Calculated properties

HSE06 on r2SCAN geometries gives an O atom (bonded to 2 In and 2 Zn; 2.85 Å from the defect) at interstitial H (charge +1; as a hydroxyl; nearest metals In at 2.3 Å, Zn at 2.5 Å, In at 2.6 Å, Zn at 3.0 Å and In at 3.1 Å) in amorphous phase of In-Ga-Zn-O with 2:1:3 cation stoichiometry (remark: such values missed their lab check; a learned potential made the glass) a ¹⁷O quadrupolar coupling constant C_Q of -2.62 MHz.
PBE0-D3(BJ) predicts that the gas-phase reaction Hf(OMe)3(OEt) → Hf(OH)(OMe)3 + C2H4 (remark: not checked against measurements) has an enthalpy of activation at 298 K (one step) of 271.4 kJ mol⁻¹ and a ΔS^‡ for one step at 298 K, 1 bar of 7 J/(mol K).
rev-vdW-DF2 predicts that the reaction H2O* → OH* + H* on Co/Si-terminated CoSi(100) (remark: this method missed its lab check) has a forward activation barrier from the adsorbed reactant of 0.86 eV and an apparent activation barrier, referenced to the gas-phase reactant of 0.18 eV.
r2SCAN+rVV10//rev-vdW-DF2 predicts that *(CH3)3CN → *CH3C(CH2)(CH3)N + *H on Mo3Si(110) (Si-terminated) (remark: not checked against measurements) has a reaction energy E_rxn, non-interacting separate adsorbates of 0.25 eV.
optB88-vdW//rev-vdW-DF2 predicts that an adlayer of CHC on Si-terminated HfSi(210) (axes b < c < a) (1.07 nm² cell) (remark: not checked against measurements) has an integral formation energy per adsorbate at 0.9 nm⁻², CH4(g)/H2(g) references of 2.89 eV, an integral formation energy per adsorbate at 1.9 nm⁻², CH4(g)/H2(g) references of 2.91 eV, an integral formation energy per adsorbate at 2.8 nm⁻², CH4(g)/H2(g) references of 2.88 eV, an integral formation energy per adsorbate at 3.7 nm⁻², CH4(g)/H2(g) references of 2.91 eV, an integral formation energy per adsorbate at 4.7 nm⁻², CH4(g)/H2(g) references of 3.05 eV and an integral formation energy per adsorbate at 5.6 nm⁻², CH4(g)/H2(g) references of 3.11 eV.
CCSD(T)//ωB97X-D3(BJ) gives the appearance of Cl⁺ from gaseous ZrCl2(OH)2 under electron impact (co-products: ZrCl(OH)2 + 2 e⁻) (remark: not checked against measurements) a 0 K thermochemical threshold energy of 17.94 eV.
transition-state theory on optB88-vdW//r2SCAN+rVV10 predicts that tricarbonyl(trimethylenemethane)ruthenium adsorbed on a full inhibitor layer of butyltrihydroxysilane (bound by Si(nBu)(OH)3 → SiC4H11O3* + H*; 2.8 per nm²) on methylated a-SiO2 representing SiOCH, with surface densities of 2.8 nm⁻² for Si-CH3 and 1.4 nm⁻² for OH (surface cell area 1.45 nm², p = 10 Pa) (remark: not checked against measurements; one patch of a glass that a learned potential made; the slab may have a lower form; with estimated vibrations) has a common logarithm of the fraction of sites occupied by the intact molecule at equilibrium at 250 °C, disregarding reactions of -6.6.
ωB97M-V/SMD//B3LYP-D4 gives the Si-Si bond-breaking attack of HF2⁻(aq) on the SiH2(OH)-Si(SiH3)3 cluster model of silicon (3 additional explicit water molecules, 1 M etchant, associative mechanism) (remark: this method missed its lab check) an in vacuo electronic energy contribution to the free energy of activation at 25 °C of -77.3 kJ mol⁻¹, an implicit-solvent correction to the activation free energy at 25 °C of 57.3 kJ mol⁻¹, a ZPE correction to the activation free energy at 25 °C of 8.1 kJ mol⁻¹, a thermal enthalpy term ΔH‡_therm of the Gibbs energy of activation at 25 °C of -0.8 kJ mol⁻¹ and a −TΔS‡ at 25 °C of 56.9 kJ mol⁻¹.
RPBE//r2SCAN+rVV10 gives the reaction Zr* + 4 F* + HCOOH(g) → Zr vacancy + ZrF3(HCOO)(g) + HF(g) at a top Zr atom (originally bonded to 6 F) on β-ZrF4(-111) slab (1.80 nm² surface cell) (remark: r2SCAN+rVV10 missed its lab check on which materials etch) a net reaction energy per atom removed of 0.96 eV.
DFT (r2SCAN) predicts that W [Im-3m] (under a constant hydrostatic tension of 2 GPa, in tension along [111], other stresses relaxed, stress and strain counted from the hydrostatic state) has a transverse strain along [1-10] at 1% tensile strain of -0.3 %, a transverse strain along [1-10] at 2.5% tensile strain of -0.7 %, a transverse strain along [1-10] at 5% tensile strain of -1.4 %, a transverse strain along [1-10] at 7.5% tensile strain of -2.1 %, a transverse strain along [1-10] at 10% tensile strain of -2.8 % and a transverse strain along [1-10] at 12.5% tensile strain of -3.3 %.
PBE0-D3(BJ) predicts that the gas-phase reaction TaMeF4 → TaF4 + Me has a bond strength as the dissociation enthalpy at T = 298 K of 284.9 kJ mol⁻¹ and an entropy of reaction at 298 K and 1 bar of 153 J/(mol K).
rev-vdW-DF2 gives the dissociation of adsorbed CHNH2 into adsorbed CHNH and H on Ni/Si-terminated NiSi(010) (b < a < c setting) (remark: this method missed its lab check) a forward activation barrier from the adsorbed reactant of 0.85 eV.